First-principles data

According to DFT (r2SCAN), neutral antisite As on the Mg sublattice (AsMg) in MgZn2As2P4 [P-42m] (supercell size: 36 atoms) has an electronic DOS in a window of about ±0.4 eV centered on the Fermi energy of 0.275 states/eV per atom.

At the DFT-PBE level, a W substitutional on Nb (WNb) in NbSb2 [C2/m] (dopant: W, 8.33%) shows an electronic DOS in a window of about ±0.4 eV centered on the Fermi energy of 0.283 states/eV per atom.

According to rev-vdW-DF2, a Sb substitutional on Te (SbTe) (next to 3 Mo) in TiMoTe4 [P-6m2] (25% Sb doping, +1.5% biaxial strain in the (0001) plane) has an electronic DOS in a window of about ±0.4 eV centered on the Fermi energy of 0.840 states/eV per atom.

At the DFT (LDA) level, SnPbSi2Ge4 [Fmm2] shows an electronic DOS in a window of about ±0.4 eV centered on the Fermi energy of 0.076 states/eV per atom.